Calculated properties

Within r2SCAN+rVV10, the reaction Ga-N-H* + AlCl3 → Ga-N-AlCl2* + HCl (next cycle's ligand exchange; following N-H* + GaMe3 → N-GaMe2* + CH4 and then N-GaMe2* + NH3 → N-GaMe(NH2)* + CH4 and then N-GaMe(NH2)* + NH3 → N-Ga(NH2)2* + CH4; the grafted Ga is bonded to one N and one NH2 of the surface) on β-Si3N4(0001) with NH2 at 6.0 × 10¹⁴ cm⁻² and NH at 6.0 × 10¹⁴ cm⁻² (in-plane supercell area of 1.50 nm²) (remark: this method missed its lab check on barriers; a higher saddle may lie on the way; other bonds change too) is found to have an activation barrier (from the adsorbed state) of 0.60 eV, a transition-state energy (relative to the separated reactants) of -2.26 eV, a reverse barrier (from the adsorbed products) of 0.38 eV and an overall barrier (largest rise from any state to a later one, desorption included) of 2.16 eV. Within HSE06-D3(BJ)//r2SCAN+rVV10 with a ωB97M-V cluster correction, the etch step (*O)2SiF2 + Cl(g) → (*O)SiClF2 + *O• (Cl• breaking the Si-O back bond, from the Si side; once the site has reacted with 1 HF) on α-cristobalite SiO2(101) with 4.9 F per nm² (1.63 nm² cell) (remark: r2SCAN+rVV10 missed its lab check on barriers; semilocal DFT tends to lower or remove radicals' barriers) is found to have an activation barrier (from the adsorbed state) of 1.80 eV, a reverse barrier of 0.60 eV and an overall barrier (largest rise from any state to a later one) of 1.80 eV. Within r2SCAN+rVV10, the etch step (*Si)2(*SiCl)SiCl + CF3(g) → (*Si)(*SiCl)SiCl(CF3) + *Si• (CF3• breaking the Si-Si back bond) on dimerized Si(100)-(2×1) with one terminal Si-Cl bond per dimer atom (simulation cell of 1.18 nm²) (remark: this method missed its lab check on barriers; a higher saddle may lie on the way; a lower path may exist; semilocal DFT tends to lower or remove radicals' barriers) is found to have an activation barrier (from the adsorbed state) of 0.87 eV, a transition-state energy (relative to the separated reactants) of 0.72 eV, a reverse barrier of 0.83 eV and an overall barrier (largest rise from any state to a later one) of 0.87 eV. The etch step (*Ge)3Ge(CH3) + HCl(g) → (*Ge)2GeCl(CH3) + *GeH (HCl breaking the Ge-Ge back bond) on Ge(111), with one H on each top Ge atom (1.25 nm² cell) was studied in RPBE//r2SCAN+rVV10 (remark: r2SCAN+rVV10 missed its lab check on barriers; a lower path may exist), where its activation barrier (from the adsorbed state) equals 2.04 eV, its transition-state energy (relative to the separated reactants) equals 2.07 eV, its reverse barrier equals 1.05 eV and its overall barrier (largest rise from any state to a later one) equals 2.07 eV.